OH-terminated α-cristobalite SiO2(101) with 4.9 single Si-OH groups per nm², band of the Si-O stretch of O bonded to Hf and Si (one mode per cell) at the reacting site before the step O-Hf(C5H5)(NMe2)(OH)* + H2O → O-Hf(C5H5)(OH)2* + HNMe2 (earlier: HfCp(NMe2)3 binds at O-H and loses NMe2 as HNMe2, then H2O replaces the grafted group's NMe2 with OH, releasing HNMe2), 1.6 nm² cell | rev-vdW-DF2 (remark: not checked against measurements) | IR intensity per cell with the field normal to the surface 210 km/mol
Ru(0001) with no preadsorbed species, band of the antisymmetric deformation of CH3 bonded to N (the lower in wavenumber of 2 such; 2 modes per cell) at the reacting site before the step NMe2* + H* → HNMe2 (earlier: HNMe2 dissociates at a bond to H), 1.0 nm² cell | DFT-PBEsol (remark: not checked against measurements) | IR intensity per cell with the field normal to the surface 0.0 km/mol
(0001) surface of β-Si3N4 bearing 6.0 NH2 and 6.0 NH per square nanometer, band of the Si-N stretch of NH2 bonded to Si (mixed with the motion of the slab's own bonds; 5 modes per cell) at the reacting site before the step Mo(CO)6 → Mo(CO)5* + CO, 1.5 nm² cell | r2SCAN+rVV10 (remark: not checked against measurements) | IR intensity per cell with the field normal to the surface 110 km/mol
Mo(110) with no preadsorbed species, band of the in-plane vibration of H bonded to three Mo (the lower in wavenumber of 2 such; one mode per cell) at the reacting site after the step H2O → OH* + H* (H2O dissociates at a bond to H), 1.1 nm² cell | rev-vdW-DF2 (remark: not checked against measurements; the product may have lower forms) | IR intensity per cell with the field normal to the surface 0.1 km/mol
hydroxylated m-HfO2(-111) (2.3 terminal OH and 2.3 μ-OH per nm²), band of the Ti-Cl stretch of Cl bonded to Ti (mixed with the antisymmetric Hf-O stretch of O bonded to three Hf and Ti; antisymmetric Hf-O stretch of OH bonded to two Hf; one mode per cell) at the reacting site after the step O-H* + TiCl4 → O-TiCl3* + HCl, 1.3 nm² cell | DFT-PBEsol (remark: not checked against measurements; the product may have lower forms; less sure, as it couples to atoms that were held) | IR intensity per cell with the field normal to the surface 35 km/mol
Si(100)-(2×1)-H phase with all dimers doubly occupied as H–Si–Si–H, band of the symmetric C-H stretch of CH3 bonded to O (3 modes per cell) at the reacting site after the step Si-H* + Hf(OMe)4 → Si-Hf(OMe)3* + MeOH, 1.2 nm² cell | DFT-PBEsol (remark: not checked against measurements; the product may have lower forms; rough, from few k-points) | IR intensity per cell summed over both in-plane directions 290 km/mol
bare monoclinic ZrO2(-111), band of the skeletal bend at N bonded to two C and two Zr (mixed with the rock of CH3 bonded to N; the higher in wavenumber of 2 such; one mode per cell) at the reacting site after the step SiMe3(NMe2) → SiMe3* + NMe2*, 1.3 nm² cell | DFT-PBEsol (remark: not checked against measurements; the product may have lower forms; rough, from few k-points) | IR intensity per cell summed over both in-plane directions 0.2 km/mol
amorphous InGaZnO4 surface carrying 6.9 × 10¹⁴ OH/cm², band of the O-C stretch of CH bonded to two C and O (mixed with the C-C stretch of CH3 bonded to C; one mode per cell) at the reacting site before the step O-AlMe(OiPr)* + H2O → O-Al(OH)(OiPr)* + CH4 (earlier: AlMe2(OiPr) monomer binds at O-H and loses Me as CH4), 1.2 nm² cell | DFT-PBEsol (remark: not checked against measurements; one small patch, and a learned potential made the glass; rough, from few k-points) | IR intensity per cell summed over both in-plane directions 83 km/mol